First-principles data

Within optB88-vdW//rev-vdW-DF2, the surface reaction NH₃(ads) + Cl(ads) → NH₂(ads) + HCl(ads) on Al/Ir-terminated IrAl(110) (remark: not checked against measurements) is found to have a reaction energy (each species adsorbed separately) of 1.09 eV.
Within rev-vdW-DF2, cleavage of bromine from surface-bound AlH(CH₃)₂Br, with AlH(CH₃)₂ and Br both staying adsorbed, on Al₃Ti(110) terminated by aluminum (remark: this method puts whole depositions too far uphill) is found to have a reaction energy (each species adsorbed separately) of 0.05 eV.
the decomposition of the SiI adsorbate to I and Si adatoms on molybdenum (110) was studied in rev-vdW-DF2 (remark: not checked against measurements), where its reaction energy (each species adsorbed separately) equals -1.29 eV.
Within r2SCAN+rVV10//rev-vdW-DF2, formation of cyclo[CH₂CH₂CH₂CH₂CH₂CH]* and H* from cyclo[CH₂CH₂CH₂CH₂CH₂CH₂]* on the Ru(0001) facet (remark: not checked against measurements) is found to have a reaction energy (each species adsorbed separately) of -0.24 eV.